DFT results

We ran harmonic transition-state theory on r2SCAN+rVV10//rev-vdW-DF2 on the reaction BH2OC(CH3)(CHC(CH3)(O))* → acac* + BH2* on Ir(100) (acac: acetylacetonate) (remark: the same calculation in rev-vdW-DF2 missed its lab check on barriers; the barrier may be far too high, as the path may not begin at the reactant's lowest pose; a reactant or product has no intact minimum; further bonds break past the saddle) and found that its log10 of the reaction probability per collision from the gas (300 °C) is 0.0.

When the reaction Ru(C2H5)Cp(CO)2* → RuCp(CO)2* + C2H5* on Ru(10-15) precovered with 4.1 C2H5 per nm² (surface cell area 1.69 nm²) is calculated with harmonic transition-state theory on RPBE//rev-vdW-DF2 (remark: any barrier to entering the layer is left out; may be too fast, as any rise to the separated fragments isn't counted), the log10 of the reaction probability per collision from the gas (300 °C, if the layer doesn't block it) is -21.7.

We ran harmonic transition-state theory on r2SCAN+rVV10//rev-vdW-DF2 on the bond-breaking step CH$_{3}$CH$_{2}$I* → CH$_{2}$CH$_{2}$I* + hydrogen adatom on molybdenum (110) with a preadsorbed (CH$_{3}$)$_{3}$CN density of 2.9 nm⁻² (surface cell area 1.75 nm²) (remark: the same calculation in rev-vdW-DF2 missed its lab check on clean surfaces' barriers; the barrier may be too high, as the path starts above the reactants' lowest state; the path may rise further; any barrier to entering the layer is left out; only an estimate, as no saddle converged; further bonds break past the saddle) and found that its log10 of the reaction probability per collision from the gas (300 °C, if the layer doesn't block it) is -0.7.

When the reaction Rh(EtCp)(chd)* → Rh(cyclo[CH2CHCHCHCHCH])(EtCp)* + H* on Rh(111) precovered with 7.6 O per nm² (1.57 nm² cell, chd: 1,3-cyclohexadiene) is calculated with harmonic transition-state theory on RPBE//rev-vdW-DF2 (remark: the layer has a lower arrangement that the search missed; counts from the reactant's rearranged layer; the top may be too high, as its layer is in a higher form than the reactant's; the search may have missed a lower arrangement of the layer; any barrier to entering the layer is left out; may be too fast, as any rise to the separated fragments isn't counted), the log10 of the reaction probability per collision from the gas (300 °C, if the layer doesn't block it) is -9.2.

We ran harmonic transition-state theory on RPBE//rev-vdW-DF2 on SiCl$_{4}$* → SiCl$_{3}$* + Cl*, Co/Si-terminated CoSi(100), 2.6 acac nm⁻² precoverage (1.56 nm² cell, acac: acetylacetonate) (remark: may be too fast, as any rise to the separated fragments isn't counted) and found that its log10 of the reaction probability per collision from the gas (300 °C, if the layer doesn't block it) is -22.7.

When Mo(CO)6(ads) → Mo(CO)5(ads) + CO(ads) on Mo/Si-terminated t-MoSi2(110) is calculated with harmonic transition-state theory on RPBE//rev-vdW-DF2 (remark: DFT didn't follow the whole path; the saddle is mainly another motion than the bond's breaking), the log10 of the reaction probability per collision from the gas (300 °C) is -14.1.